(001) Sc6Ir2O surface (space group #14)
functional: r2SCAN
surface formation energy: 1.37 J/m²

(10-12) Ti10Ga3As3 surface (space group #189)
functional: r2SCAN
surface formation energy: 1.84 J/m²

(010) Ni4GaGe3 surface (space group #26), spin-paired calculation
functional: r2SCAN
surface formation energy: 1.31 J/m²

La2Ni3Ge (space group #166)
functional: r2SCAN
formation energy from the elements: -0.38 eV per atom

Be2GeSiP4 (space group I-4)
functional: r2SCAN+rVV10
V/N: 17.0 Å³ per atom

ordered Cd0.25Zn0.75Se (space group #215)
functional: r2SCAN
lattice thermal conductivity along the most conductive direction at room temperature (BTE, r2SCAN): 8.34 W/(m·K)

(11-22) ZnSe surface (space group #186)
functional: r2SCAN
surface formation energy: 0.56 J/m²
experiment: ZnSe (F-43m): surface energy 0.6 J/m² ((110) face, fracture energy, fracture experiments)

skutterudite Sn3Ir2S3
functional: Boltzmann equation in r2SCAN
off-diagonal share of the lattice thermal conductivity at room temperature from r2SCAN Boltzmann transport: 2.00 %
anisotropy factor κ_lat(max)/κ_lat(min) at room temperature from the BTE with the r2SCAN meta-GGA: 1.17
lattice thermal conductivity along the least conductive direction at room temperature (BTE, r2SCAN): 9.34 W/(m·K)
mean relative phonon linewidth at room temperature (BTE, r2SCAN): 0.60 %
average lattice thermal conductivity at room temperature from the Boltzmann transport equation with r2SCAN: 9.88 W/(m·K)

Zr3SiO8 (space group I-42m)
functional: HSE06
calculated band gap: 5.67 eV

Zn2TaN3 (space group #36)
functional: BSE on r2SCAN
linear dichroism in N K-edge XAS: 1.09 Mb
Bethe-Salpeter exciton binding energy Eb of the first N 1s absorption peak: -1.5 eV

Ti2WGe2 (space group P4/mbm), spin-orbit: if heavy
functional: the Boltzmann equation for a metal (on r2SCAN's electron-phonon coupling, with PBEsol's spin-orbit correction)
phonon-limited electrical resistivity at room temperature (r2SCAN, including any spin-orbit correction): 65.34 uOhm cm
electrical resistivity due to phonon scattering at room temperature in the direction of highest conductivity (r²SCAN plus any spin-orbit coupling correction): 59.85 uOhm cm
maximum-to-minimum directional resistivity ratio from r2SCAN with any spin-orbit coupling correction: 1.34
r2SCAN electron mean free path at room temperature, including any spin-orbit correction: 6.9 nm
τ_Drude(300 K): 18.8 fs
electrical resistivity of a square nanowire 8 nm wide at room temperature (r2SCAN, with any SOC correction): 105.3 uOhm cm

AlGeTe (space group #166)
functional: r2SCAN with the gap of HSE06, with independent particles
thin-film extinction coefficient (k) at λ = 193 nm: 2.68
optical constant n of the film at a wavelength of 193 nm: 1.36

FeB2 (space group #62)
functional: Boltzmann equation in r2SCAN
off-diagonal share of the lattice thermal conductivity at room temperature from r2SCAN Boltzmann transport: 0.40 %
anisotropy factor κ_lat(max)/κ_lat(min) at room temperature from the BTE with the r2SCAN meta-GGA: 1.13
lattice thermal conductivity along the least conductive direction at room temperature (BTE, r2SCAN): 50.54 W/(m·K)
mean relative phonon linewidth at room temperature (BTE, r2SCAN): 0.40 %
r2SCAN direction-averaged lattice thermal conductivity κL at room temperature: 53.05 W/(m·K)

Na2HgGeTe4 (space group I-42m)
functional: r2SCAN with independent particles and HSE06's gap
variation of the optical absorption onset with polarisation: 0.71 eV
high-frequency dielectric constant ε∞ in the independent-particle approximation: 9.66
theoretical maximum solar cell efficiency for a film 30 nm thick: 4.9 %
optical absorption coefficient α at 589 nm: 15.72 per μm

Ba-I
functional: r2SCAN+rVV10
theoretical density: 3.63 g/cc
energy above the lowest-energy combination of other phases: 17 meV/atom
cohesion energy: 2.23 eV per atom
Fermi-level density of states: 1.14 per eV per atom
experiment: density 3.59 g/cm³, cohesive energy 1.9 eV per atom (bcc)

Zn2HfO4 (space group #12)
functional: r2SCAN
calculated band gap: 3.32 eV

SrSn3S4 (space group #123)
functional: r2SCAN+rVV10
formation energy from the elements: -0.93 eV per atom

Ga2GeO5 (space group #2)
functional: r2SCAN+rVV10
net magnetization: 0.00 μB/atom

(100) LuPtSi surface (space group #62)
functional: r2SCAN
work function Φ: 2.65 eV

Hf2CSb (space group #194)
functional: PBEsol
formation energy from the elements: -0.82 eV per atom

Nb3C2 (space group #166)
functional: r2SCAN
energy above the lowest-energy combination of other phases: 16 meV/atom

Pb6S5 (space group C2/m)
functional: r2SCAN+rVV10
net magnetization: 0.00 μB/atom

Ca4TeS3 (space group Pm-3m), (110) surface
functional: r2SCAN
surface formation energy: 0.53 J/m²

MgV2O6 (space group #2)
functional: r2SCAN+U
theoretical density: 3.66 g/cc
energy above the lowest-energy combination of other phases: 16 meV/atom